{"formula": "cubic diamond (C)", "case": "Al–B complex (Al_C–B_C), charge +1, spin 1/2, about Cs symmetry, nucleus: C with 4 C at 1.53 to 1.55 Å, 2.37 Å from the atom with the most spin", "xc": "HSE06", "remark": "probably depends on the cell's size", "isotropic ¹³C hyperfine coupling a [MHz]": 10.7, "axial ¹³C hyperfine coupling b (A∥ = a + 2b) [MHz]": 4.75, "net spin on the atom (in its Voronoi cell) [electrons]": 0.032, "net s spin on the atom (in its PAW sphere) [electrons]": 0.002, "net p spin on the atom (in its PAW sphere) [electrons]": 0.024}
{"formula": "3C-SiC", "sg": "F-43m", "case": "Ag-for-Si substitution (Ag_Si), 3C polytype, charge 0, spin 3/2, about Td symmetry, nucleus: C with 3 Si at 1.85 Å and 1 Ag at 2.14 Å, 2.14 Å from the atom with the most spin, mean of 4 alike", "xc": "HSE06", "isotropic ¹³C hyperfine coupling a [MHz]": 15.0, "axial ¹³C hyperfine coupling b (A∥ = a + 2b) [MHz]": 12.9, "net spin on the atom (in its Voronoi cell) [electrons]": 0.443, "net s spin on the atom (in its PAW sphere) [electrons]": 0.014, "net p spin on the atom (in its PAW sphere) [electrons]": 0.238}